DFT results

The band of the bend of OH bonded to Ge (the higher in wavenumber of 2 such; one mode per cell) at the reacting site after the step Ge-O-H* + HfCl4 → Ge-O-HfCl3* + HCl (earlier: GeCl4 binds at O-H and loses Cl as HCl, then H2O replaces the grafted group's Cl with OH, releasing HCl (three times)) on SiO2(101) (α-cristobalite, 4.9 single silanols/nm²) (1.6 nm² cell) was studied in r²SCAN+rVV10 (remark: not checked against measurements; the product may have lower forms), where its infrared intensity I_⊥ (per cell, field perpendicular to the surface plane) equals 6.5 km/mol. Within DFT (PBEsol), the band of the antisymmetric N-H stretch of NH2 bonded to Hf and Si (one mode per cell) at the reacting site after the step N-Hf(NH2)(NMe2)2* + NH3 → N-Hf(NH2)2(NMe2)* + HNMe2 (earlier: Hf(NMe2)4 binds at N-H and loses NMe2 as HNMe2, then NH3 replaces the grafted group's NMe2 with NH2, releasing HNMe2) on β-Si3N4(0001) with 6.0 NH2 and 6.0 NH per nm² (1.5 nm² cell) (remark: not checked against measurements; another conformer than in r2SCAN+rVV10; the product may have lower forms) is found to have an infrared intensity I_⊥ (per cell, field perpendicular to the surface plane) of 0.5 km/mol. Within DFT (PBEsol), the band of the Si-H stretch of SiH bonded to three Si (one mode per cell) at the reacting site after the step H2O(g) → OH* + H* (at the two atoms of one dimer (bare Si and bare Ge)) on (2×1) Si(001) with H termination everywhere else (2.4 nm² cell) (remark: not checked against measurements; the product may have lower forms) is found to have an infrared intensity I_⊥ (per cell, field perpendicular to the surface plane) of 18 km/mol. The band of the symmetric C-H stretch of CH3 bonded to C (2 modes per cell) at the reacting site after the step O-AlMe(OiPr)* + H2O → O-Al(OH)(OiPr)* + CH4 (earlier: AlMe2(OiPr) monomer binds at O-H and loses Me as CH4) on OH-terminated amorphous InGaZnO4 (6.9 OH nm⁻²) (1.2 nm² cell) was studied in DFT (PBEsol) (remark: not checked against measurements; one small patch, and a learned potential made the glass; the product may have lower forms), where its infrared intensity I_⊥ (per cell, field perpendicular to the surface plane) equals 5.2 km/mol.